First-principles data

Compound, Symmetry, System, Functional, Remark, Result
PbZnSeTe, P3m1, "sheet, 2 layers", DFT (LDA), doubtful, IP 5.39 eV
orthorhombic MoW₂NbS₈, "Imm2, orthorhombic", "neutral S vacancy (site 2 of 4), supercell size: 24 atoms", r²SCAN+D3(BJ), -, average displacement of first-nearest-neighbor atoms away from the defect site -0.060 Å; largest host-atom relaxation distance 0.080 Å
rhombohedral Ni₃MnTeSe₃, "R3m, rhombohedral", -, DFT (r2SCAN), "doubtful: the cells may be in different spin or electronic states, so their differences needn't come from the stated change", mixing enthalpy with respect to P4̄3m MnNi₃Se₄ and P4̄3m MnNi₃Te₄ 22.15 meV/atom
cubic Al₂CuCo, "Fm3̄m, cubic", -, DFT (r2SCAN), -, V/N 12.1 A^3/atom
V6MoFe, Pm-3, "neutral V-on-Mo antisite, 32-atom cell", TASK, -, DOS within ~0.4 eV of EF 0.986 states/eV per atom
delta′-strontium metasilicate, -, "Se-on-O substitution (site 3 of 6), sublattice concentration 1/24", hybrid DFT (HSE06), -, unit cell dimension a 7.643 Å; b-axis length 6.043 Å; lattice constant c 13.90 Å; average distance from the impurity site to the 2 nearest atoms 2.308 Å; relative change in volume per atom 6.339 %
orthorhombic Al₆Ni₅Pt, "Pmmm, orthorhombic", -, DFT (LDA), -, DOS within ~0.4 eV of EF 0.419 states/eV per atom
orthorhombic AgCu₃Rh₃, "Cmcm, orthorhombic", -, DFT (r2SCAN), -, average distance d_avg from Ag to the 12 nearest atoms 2.694 Å
tetragonal Al₄Pd₅Ta, "P4/mmm, tetragonal", "(101) surface plane, 8.7 Å thick layer", hybrid DFT (HSE06), doubtful: it includes the strain energy of another functional's geometry, surface formation energy 1.90 J/m^2
cubic Ti₄MgO₈, "F4̄3m, cubic", "(001) surface plane, 12.6 Å thick layer", HISS, -, calculated energy band gap 0.00 eV
triclinic Ti₁₀ON, "P1̄, triclinic", -, r²SCAN+rVV10, -, V/N 14.8 A^3/atom
monoclinic Cu₄Au₃Rh, "C2/m, monoclinic", "(100) surface plane, 8.0 Å thick layer", r²SCAN+SOC, doubtful: it includes the strain energy of another functional's geometry, surface formation energy 1.59 J/m^2
orthorhombic LiCs₂Sb, "Cmcm, orthorhombic", -, DD-r²SCANH, -, calculated largest eigenvalue gap in the neighborhood of the Fermi level 2.070 eV; calculated gap between the highest occupied and lowest unoccupied levels 2.070 eV
tetragonal Al₃Zr₁₂Sc, "P4/mmm, tetragonal", "neutral Al-on-Zr antisite (site 2 of 5), supercell size: 32 atoms", DFT (PBEsol), -, DOS within ~0.4 eV of EF 1.018 states/eV per atom
cubic Zn₂IrTa, "F4̄3m, cubic", "(110) surface plane, 10.9 Å thick layer", HISS, doubtful: it includes the strain energy of another functional's geometry, surface formation energy 2.21 J/m^2
NaMg2AlS4, I-42m, "neutral Mg-on-Na antisite, 64-atom cell, from the pure elements", hybrid DFT (HSE06), doubtful: it includes the strain energy of another functional's geometry, formation energy 1.92 eV